Relaxed structures from a DFT study of SiHOC(CF3)(CHC(CF3)(O)) adsorbed on Ir(100)

They can include metastable forms and reference structures, such as a clean host or a free molecule. Learned potentials proposed many of the starting structures, and made any amorphous part.

A slab (C5F6H2Ir125O2Si), relaxed in rev-vdW-DF2 with the first 75 atoms held:
141
Lattice="13.643 0 0 0 13.643 0 0 0 25" pbc="T T F"
Ir 0 0 6
Ir 2.729 0 6
Ir 5.457 0 6
Ir 8.186 0 6
Ir 10.914 0 6
Ir 0 2.729 6
Ir 2.729 2.729 6
Ir 5.457 2.729 6
Ir 8.186 2.729 6
Ir 10.914 2.729 6
Ir 0 5.457 6
Ir 2.729 5.457 6
Ir 5.457 5.457 6
Ir 8.186 5.457 6
Ir 10.914 5.457 6
Ir 0 8.186 6
Ir 2.729 8.186 6
Ir 5.457 8.186 6
Ir 8.186 8.186 6
Ir 10.914 8.186 6
Ir 0 10.914 6
Ir 2.729 10.914 6
Ir 5.457 10.914 6
Ir 8.186 10.914 6
Ir 10.914 10.914 6
Ir 1.364 1.364 7.929
Ir 4.093 1.364 7.929
Ir 6.822 1.364 7.929
Ir 9.55 1.364 7.929
Ir 12.279 1.364 7.929
Ir 1.364 4.093 7.929
Ir 4.093 4.093 7.929
Ir 6.822 4.093 7.929
Ir 9.55 4.093 7.929
Ir 12.279 4.093 7.929
Ir 1.364 6.822 7.929
Ir 4.093 6.822 7.929
Ir 6.822 6.822 7.929
Ir 9.55 6.822 7.929
Ir 12.279 6.822 7.929
Ir 1.364 9.55 7.929
Ir 4.093 9.55 7.929
Ir 6.822 9.55 7.929
Ir 9.55 9.55 7.929
Ir 12.279 9.55 7.929
Ir 1.364 12.279 7.929
Ir 4.093 12.279 7.929
Ir 6.822 12.279 7.929
Ir 9.55 12.279 7.929
Ir 12.279 12.279 7.929
Ir 0 0 9.859
Ir 2.729 0 9.859
Ir 5.457 0 9.859
Ir 8.186 0 9.859
Ir 10.914 0 9.859
Ir 0 2.729 9.859
Ir 2.729 2.729 9.859
Ir 5.457 2.729 9.859
Ir 8.186 2.729 9.859
Ir 10.914 2.729 9.859
Ir 0 5.457 9.859
Ir 2.729 5.457 9.859
Ir 5.457 5.457 9.859
Ir 8.186 5.457 9.859
Ir 10.914 5.457 9.859
Ir 0 8.186 9.859
Ir 2.729 8.186 9.859
Ir 5.457 8.186 9.859
Ir 8.186 8.186 9.859
Ir 10.914 8.186 9.859
Ir 0 10.914 9.859
Ir 2.729 10.914 9.859
Ir 5.457 10.914 9.859
Ir 8.186 10.914 9.859
Ir 10.914 10.914 9.859
Ir 1.366 1.366 11.813
Ir 4.091 1.363 11.807
Ir 6.818 1.367 11.806
Ir 9.548 1.362 11.804
Ir 12.285 1.36 11.808
Ir 1.366 4.091 11.818
Ir 4.09 4.093 11.806
Ir 6.835 4.108 11.836
Ir 9.516 4.081 11.815
Ir 12.292 4.079 11.793
Ir 1.369 6.828 11.81
Ir 4.09 6.818 11.805
Ir 6.827 6.822 11.823
Ir 9.548 6.838 11.824
Ir 12.285 6.835 11.818
Ir 6.83 9.545 11.818
Ir 9.552 9.545 11.838
Ir 12.269 9.544 11.827
Ir 1.365 9.552 11.81
Ir 4.093 9.553 11.804
Ir 1.371 12.28 11.804
Ir 4.093 12.279 11.81
Ir 6.815 12.281 11.8
Ir 9.551 12.277 11.804
Ir 12.282 12.28 11.801
Ir 2.728 0 13.629
Ir 5.458 0.001 13.627
Ir 10.915 -0.001 13.625
Ir 0.002 2.719 13.632
Ir 2.734 2.728 13.629
Ir 5.453 2.726 13.631
Ir 8.18 2.701 13.636
Ir 10.915 2.71 13.622
Ir 10.926 5.412 13.574
Ir 2.726 5.459 13.633
Ir 5.428 5.451 13.629
Ir 0.031 8.197 13.629
Ir 2.739 8.19 13.627
Ir 5.439 8.19 13.624
Ir 0.008 10.927 13.621
Ir 2.731 10.914 13.629
Ir 5.458 10.917 13.627
Ir 8.177 10.937 13.623
Ir 10.916 10.945 13.626
Ir 0.002 13.638 13.628
Ir 8.186 13.639 13.626
Ir 8.195 5.433 13.711
Ir 13.638 5.462 13.696
Ir 8.142 8.19 13.725
Ir 10.986 8.197 13.789
Si 12.152 5.408 15.574
O 8.522 6.01 15.626
C 8.436 7.36 15.692
C 9.641 8.222 15.683
C 11.065 7.912 15.899
H 9.4 9.247 15.976
O 11.486 6.698 16.417
F 11.421 10.251 16.467
F 6.216 7.172 16.589
H 12.304 4.419 16.674
F 13.121 8.884 16.657
C 7.412 7.771 16.771
C 11.778 8.974 16.766
F 7.207 9.109 16.815
F 7.875 7.392 17.987
F 11.461 8.781 18.066

A slab (C5F6H2Ir125O2Si), relaxed in rev-vdW-DF2 with the first 75 atoms held:
141
Lattice="13.643 0 0 0 13.643 0 0 0 25" pbc="T T F"
Ir 0 0 6
Ir 2.729 0 6
Ir 5.457 0 6
Ir 8.186 0 6
Ir 10.914 0 6
Ir 0 2.729 6
Ir 2.729 2.729 6
Ir 5.457 2.729 6
Ir 8.186 2.729 6
Ir 10.914 2.729 6
Ir 0 5.457 6
Ir 2.729 5.457 6
Ir 5.457 5.457 6
Ir 8.186 5.457 6
Ir 10.914 5.457 6
Ir 0 8.186 6
Ir 2.729 8.186 6
Ir 5.457 8.186 6
Ir 8.186 8.186 6
Ir 10.914 8.186 6
Ir 0 10.914 6
Ir 2.729 10.914 6
Ir 5.457 10.914 6
Ir 8.186 10.914 6
Ir 10.914 10.914 6
Ir 1.364 1.364 7.929
Ir 4.093 1.364 7.929
Ir 6.822 1.364 7.929
Ir 9.55 1.364 7.929
Ir 12.279 1.364 7.929
Ir 1.364 4.093 7.929
Ir 4.093 4.093 7.929
Ir 6.822 4.093 7.929
Ir 9.55 4.093 7.929
Ir 12.279 4.093 7.929
Ir 1.364 6.822 7.929
Ir 4.093 6.822 7.929
Ir 6.822 6.822 7.929
Ir 9.55 6.822 7.929
Ir 12.279 6.822 7.929
Ir 1.364 9.55 7.929
Ir 4.093 9.55 7.929
Ir 6.822 9.55 7.929
Ir 9.55 9.55 7.929
Ir 12.279 9.55 7.929
Ir 1.364 12.279 7.929
Ir 4.093 12.279 7.929
Ir 6.822 12.279 7.929
Ir 9.55 12.279 7.929
Ir 12.279 12.279 7.929
Ir 0 0 9.859
Ir 2.729 0 9.859
Ir 5.457 0 9.859
Ir 8.186 0 9.859
Ir 10.914 0 9.859
Ir 0 2.729 9.859
Ir 2.729 2.729 9.859
Ir 5.457 2.729 9.859
Ir 8.186 2.729 9.859
Ir 10.914 2.729 9.859
Ir 0 5.457 9.859
Ir 2.729 5.457 9.859
Ir 5.457 5.457 9.859
Ir 8.186 5.457 9.859
Ir 10.914 5.457 9.859
Ir 0 8.186 9.859
Ir 2.729 8.186 9.859
Ir 5.457 8.186 9.859
Ir 8.186 8.186 9.859
Ir 10.914 8.186 9.859
Ir 0 10.914 9.859
Ir 2.729 10.914 9.859
Ir 5.457 10.914 9.859
Ir 8.186 10.914 9.859
Ir 10.914 10.914 9.859
Ir 1.361 1.361 11.812
Ir 4.088 1.365 11.808
Ir 6.802 1.383 11.795
Ir 9.554 1.372 11.799
Ir 12.284 1.363 11.81
Ir 1.368 4.092 11.808
Ir 4.09 4.095 11.809
Ir 6.811 4.096 11.797
Ir 9.551 4.092 11.806
Ir 12.289 4.088 11.797
Ir 1.371 6.819 11.807
Ir 4.092 6.819 11.803
Ir 6.835 6.833 11.818
Ir 9.551 6.822 11.833
Ir 12.281 6.822 11.811
Ir 12.268 9.543 11.835
Ir 1.369 9.55 11.803
Ir 4.093 9.556 11.806
Ir 6.832 9.553 11.829
Ir 9.539 9.551 11.821
Ir 1.365 12.281 11.807
Ir 4.097 12.28 11.811
Ir 6.817 12.26 11.822
Ir 9.554 12.274 11.828
Ir 12.286 12.264 11.821
Ir 2.727 0 13.631
Ir 5.451 0.007 13.625
Ir 8.161 0.038 13.612
Ir 0.001 2.728 13.627
Ir 2.727 2.727 13.628
Ir 5.452 2.733 13.627
Ir 8.18 2.742 13.622
Ir 10.918 2.734 13.626
Ir 8.176 5.435 13.62
Ir 10.928 5.417 13.619
Ir 0.004 5.451 13.628
Ir 2.731 5.456 13.629
Ir 5.457 5.458 13.628
Ir 0.039 8.181 13.625
Ir 2.739 8.185 13.626
Ir 5.436 8.185 13.623
Ir 0.026 10.917 13.633
Ir 2.73 10.917 13.63
Ir 5.442 10.917 13.641
Ir -0.001 13.64 13.633
Ir 10.913 0.011 13.67
Ir 11.04 8.15 13.739
Ir 8.076 8.192 13.696
Ir 8.19 10.945 13.743
Ir 10.908 10.899 13.686
O 9.54 8.014 15.249
Si 9.477 0.041 15.561
C 10.473 8.905 15.671
C 10.264 10.371 15.675
C 8.888 11.007 15.812
H 10.986 10.859 16.345
O 9.088 12.289 16.372
F 7.561 9.1 16.583
H 9.579 1.028 16.669
F 11.546 7.03 16.723
C 11.31 8.349 16.837
C 7.886 10.389 16.827
F 6.737 11.1 16.846
F 12.497 8.992 16.921
F 10.652 8.549 18.004
F 8.411 10.428 18.076

A slab (C5F6H2Ir125O2Si), relaxed in rev-vdW-DF2 with the first 75 atoms held:
141
Lattice="13.643 0 0 0 13.643 0 0 0 25" pbc="T T F"
Ir 0 0 6
Ir 2.729 0 6
Ir 5.457 0 6
Ir 8.186 0 6
Ir 10.914 0 6
Ir 0 2.729 6
Ir 2.729 2.729 6
Ir 5.457 2.729 6
Ir 8.186 2.729 6
Ir 10.914 2.729 6
Ir 0 5.457 6
Ir 2.729 5.457 6
Ir 5.457 5.457 6
Ir 8.186 5.457 6
Ir 10.914 5.457 6
Ir 0 8.186 6
Ir 2.729 8.186 6
Ir 5.457 8.186 6
Ir 8.186 8.186 6
Ir 10.914 8.186 6
Ir 0 10.914 6
Ir 2.729 10.914 6
Ir 5.457 10.914 6
Ir 8.186 10.914 6
Ir 10.914 10.914 6
Ir 1.364 1.364 7.929
Ir 4.093 1.364 7.929
Ir 6.822 1.364 7.929
Ir 9.55 1.364 7.929
Ir 12.279 1.364 7.929
Ir 1.364 4.093 7.929
Ir 4.093 4.093 7.929
Ir 6.822 4.093 7.929
Ir 9.55 4.093 7.929
Ir 12.279 4.093 7.929
Ir 1.364 6.822 7.929
Ir 4.093 6.822 7.929
Ir 6.822 6.822 7.929
Ir 9.55 6.822 7.929
Ir 12.279 6.822 7.929
Ir 1.364 9.55 7.929
Ir 4.093 9.55 7.929
Ir 6.822 9.55 7.929
Ir 9.55 9.55 7.929
Ir 12.279 9.55 7.929
Ir 1.364 12.279 7.929
Ir 4.093 12.279 7.929
Ir 6.822 12.279 7.929
Ir 9.55 12.279 7.929
Ir 12.279 12.279 7.929
Ir 0 0 9.859
Ir 2.729 0 9.859
Ir 5.457 0 9.859
Ir 8.186 0 9.859
Ir 10.914 0 9.859
Ir 0 2.729 9.859
Ir 2.729 2.729 9.859
Ir 5.457 2.729 9.859
Ir 8.186 2.729 9.859
Ir 10.914 2.729 9.859
Ir 0 5.457 9.859
Ir 2.729 5.457 9.859
Ir 5.457 5.457 9.859
Ir 8.186 5.457 9.859
Ir 10.914 5.457 9.859
Ir 0 8.186 9.859
Ir 2.729 8.186 9.859
Ir 5.457 8.186 9.859
Ir 8.186 8.186 9.859
Ir 10.914 8.186 9.859
Ir 0 10.914 9.859
Ir 2.729 10.914 9.859
Ir 5.457 10.914 9.859
Ir 8.186 10.914 9.859
Ir 10.914 10.914 9.859
Ir 1.363 1.361 11.812
Ir 4.09 1.363 11.81
Ir 6.803 1.378 11.8
Ir 9.554 1.371 11.804
Ir 12.289 1.369 11.808
Ir 1.366 4.092 11.809
Ir 4.09 4.091 11.807
Ir 6.814 4.094 11.8
Ir 9.554 4.089 11.807
Ir 12.284 4.09 11.804
Ir 1.365 6.82 11.809
Ir 4.093 6.817 11.803
Ir 6.835 6.838 11.831
Ir 9.55 6.815 11.811
Ir 12.286 6.819 11.813
Ir 1.366 9.549 11.806
Ir 4.097 9.553 11.806
Ir 9.538 9.556 11.808
Ir 12.285 9.557 11.817
Ir 1.363 12.281 11.811
Ir 4.095 12.28 11.808
Ir 6.821 12.262 11.826
Ir 9.559 12.277 11.823
Ir 12.285 12.267 11.826
Ir 6.836 9.541 11.857
Ir 0 -0.001 13.633
Ir 2.728 -0.001 13.631
Ir 5.45 0.004 13.628
Ir 8.171 0.032 13.629
Ir 0.003 2.729 13.63
Ir 2.727 2.728 13.629
Ir 5.453 2.733 13.628
Ir 8.18 2.737 13.625
Ir 10.922 2.735 13.629
Ir 8.181 5.425 13.621
Ir 10.917 5.445 13.627
Ir 0.001 5.454 13.628
Ir 2.729 5.456 13.628
Ir 5.453 5.455 13.629
Ir 0.012 8.183 13.629
Ir 2.73 8.186 13.627
Ir 5.426 8.177 13.633
Ir 0.02 10.913 13.635
Ir 2.73 10.915 13.63
Ir 5.437 10.916 13.639
Ir 10.921 0.013 13.66
Ir 8.169 8.155 13.701
Ir 10.93 8.19 13.653
Ir 10.896 10.869 13.695
Ir 8.195 10.963 13.728
O 8.862 8.109 15.579
C 10.121 8.647 15.6
C 10.165 10.16 15.641
Si 9.521 13.628 15.57
C 8.884 10.967 15.803
H 10.953 10.53 16.314
F 6.927 9.545 16.405
O 9.273 12.203 16.368
F 10.961 6.638 16.616
H 9.644 0.969 16.679
C 10.945 7.985 16.725
F 12.23 8.423 16.726
C 7.74 10.545 16.794
F 6.932 11.613 17.01
F 10.42 8.281 17.936
F 8.281 10.192 17.984

A slab (C5F6H2Ir125O2Si), relaxed in rev-vdW-DF2 with the first 75 atoms held:
141
Lattice="13.643 0 0 0 13.643 0 0 0 25" pbc="T T F"
Ir 0 0 6
Ir 2.729 0 6
Ir 5.457 0 6
Ir 8.186 0 6
Ir 10.914 0 6
Ir 0 2.729 6
Ir 2.729 2.729 6
Ir 5.457 2.729 6
Ir 8.186 2.729 6
Ir 10.914 2.729 6
Ir 0 5.457 6
Ir 2.729 5.457 6
Ir 5.457 5.457 6
Ir 8.186 5.457 6
Ir 10.914 5.457 6
Ir 0 8.186 6
Ir 2.729 8.186 6
Ir 5.457 8.186 6
Ir 8.186 8.186 6
Ir 10.914 8.186 6
Ir 0 10.914 6
Ir 2.729 10.914 6
Ir 5.457 10.914 6
Ir 8.186 10.914 6
Ir 10.914 10.914 6
Ir 1.364 1.364 7.929
Ir 4.093 1.364 7.929
Ir 6.822 1.364 7.929
Ir 9.55 1.364 7.929
Ir 12.279 1.364 7.929
Ir 1.364 4.093 7.929
Ir 4.093 4.093 7.929
Ir 6.822 4.093 7.929
Ir 9.55 4.093 7.929
Ir 12.279 4.093 7.929
Ir 1.364 6.822 7.929
Ir 4.093 6.822 7.929
Ir 6.822 6.822 7.929
Ir 9.55 6.822 7.929
Ir 12.279 6.822 7.929
Ir 1.364 9.55 7.929
Ir 4.093 9.55 7.929
Ir 6.822 9.55 7.929
Ir 9.55 9.55 7.929
Ir 12.279 9.55 7.929
Ir 1.364 12.279 7.929
Ir 4.093 12.279 7.929
Ir 6.822 12.279 7.929
Ir 9.55 12.279 7.929
Ir 12.279 12.279 7.929
Ir 0 0 9.859
Ir 2.729 0 9.859
Ir 5.457 0 9.859
Ir 8.186 0 9.859
Ir 10.914 0 9.859
Ir 0 2.729 9.859
Ir 2.729 2.729 9.859
Ir 5.457 2.729 9.859
Ir 8.186 2.729 9.859
Ir 10.914 2.729 9.859
Ir 0 5.457 9.859
Ir 2.729 5.457 9.859
Ir 5.457 5.457 9.859
Ir 8.186 5.457 9.859
Ir 10.914 5.457 9.859
Ir 0 8.186 9.859
Ir 2.729 8.186 9.859
Ir 5.457 8.186 9.859
Ir 8.186 8.186 9.859
Ir 10.914 8.186 9.859
Ir 0 10.914 9.859
Ir 2.729 10.914 9.859
Ir 5.457 10.914 9.859
Ir 8.186 10.914 9.859
Ir 10.914 10.914 9.859
Ir 1.367 1.363 11.805
Ir 4.097 1.359 11.805
Ir 6.823 1.363 11.809
Ir 9.551 1.367 11.809
Ir 12.279 1.371 11.807
Ir 1.363 4.099 11.804
Ir 4.093 4.1 11.81
Ir 6.825 4.087 11.802
Ir 9.551 4.091 11.801
Ir 12.286 4.099 11.813
Ir 1.358 6.83 11.819
Ir 4.111 6.809 11.804
Ir 6.829 6.82 11.805
Ir 9.555 6.822 11.806
Ir 12.293 6.822 11.845
Ir 1.35 9.54 11.834
Ir 4.072 9.524 11.84
Ir 12.283 9.547 11.817
Ir 6.816 9.555 11.809
Ir 9.545 9.555 11.799
Ir 1.356 12.294 11.801
Ir 4.097 12.279 11.81
Ir 6.818 12.278 11.81
Ir 9.546 12.286 11.801
Ir 12.275 12.289 11.803
Ir 2.728 0.003 13.628
Ir 5.459 0.001 13.629
Ir 8.187 -0.001 13.627
Ir 10.913 0.006 13.627
Ir 13.638 0.021 13.624
Ir 0 2.733 13.628
Ir 2.737 2.71 13.616
Ir 5.462 2.726 13.628
Ir 8.189 2.731 13.626
Ir 10.917 2.737 13.627
Ir 5.483 5.446 13.623
Ir 8.194 5.455 13.627
Ir 10.909 5.45 13.628
Ir 5.477 8.176 13.632
Ir 8.188 8.187 13.623
Ir 10.88 8.188 13.621
Ir 5.466 10.917 13.63
Ir 8.187 10.914 13.626
Ir 10.898 10.928 13.616
Ir 13.631 10.971 13.616
Ir 2.772 5.372 13.654
Ir 0.046 5.452 13.719
Ir 2.757 8.198 13.734
Ir 2.719 10.934 13.67
Ir 13.557 8.329 13.845
O 2.307 6.562 15.29
C 0.983 6.161 15.548
Si 2.745 9.647 15.618
C 13.624 7.227 15.724
C 0.204 8.642 15.971
H 12.654 6.848 16.057
F 11.497 8.877 16.504
O 1.397 9.132 16.465
F 1.862 4.151 16.559
F 12.748 10.67 16.627
C 0.998 5.17 16.729
H 3.726 9.779 16.727
C 12.742 9.329 16.794
F 13.41 4.648 16.94
F 1.362 5.825 17.861
F 12.948 9.085 18.109
